Calculated properties

We ran MACE-MPA-0 (machine-learned potential) on neutral O in an interstitial position in Y3ZnAl2 (space group P4/mmm, #123) (24-atom cell, from the pure elements) and found that its formation energy is -4.7 eV. When a neutral missing Ag atom (site 1 of 5) in Ag12CuIn3 (space group P4/mmm, #123) (32-atom cell, from the pure elements) is calculated with PET-OMat-S (machine-learned potential), the formation energy is 0.6 eV. When a neutral Ag-on-Co antisite in CoAgCu3 (space group I4mm) (25-atom cell, from the pure elements) is calculated with MACE-MPA-0 (machine-learned potential), the formation energy is 0.0 eV. We ran r2SCAN on neutral antisite Hg on the Zn sublattice (site 2 of 7) in HgZn7SeTe7 (space group Pm, #6) (32-atom cell, from the pure elements) and found that its formation energy is 0.9 eV. We ran LDA on neutral H in an interstitial position in Ag3GaAl2 (space group Pmmn, #59) (24-atom cell, from the pure elements) (remark: doubtful: it includes the strain energy of another functional's geometry) and found that its formation energy is 0.5 eV. We ran r2SCAN on neutral antisite Nb on the Ta sublattice (14-fold site) in Ta4Nb3W (space group P4/mmm, #123) (32-atom cell, from the pure elements) and found that its formation energy is 0.0 eV. We ran r²SCAN+SOC on a neutral H interstitial in Hf6PdIn2 (space group P-62m) (27-atom cell, from the pure elements) (remark: doubtful: it includes the strain energy of another functional's geometry) and found that its formation energy is -0.8 eV. We ran r2SCAN on a neutral missing Nb atom (site 1 of 3) in Ti4Nb3 (space group P21/m, #11) (28-atom cell, Nb-rich) and found that its formation energy is 2.1 eV.